Computed values

Crystal & Case & Method & Remark & Frozen-atom removal energy (to take neutral fragment of 1 Al and 1 Cl far away with every atom frozen) [eV] \\
\hline
Cl-modified α-Al2O3(0001) (O → 2 Cl, 5.1 nm⁻², from the bare surface) & recoil ejection of AlCl from the surface, kick along the outward normal to the group fragment of 1 Al and 1 Cl as a whole with ligands that it shared with its neighbours, which has 2 Al-O, 2 Al-Cl and 1 Cl-Al bonds to the surface and whose Al lies 4.32 Å below the highest atom, 1.37 nm² cell at 0 K & DFT-r2SCAN & not checked against measurements & 10.61 \\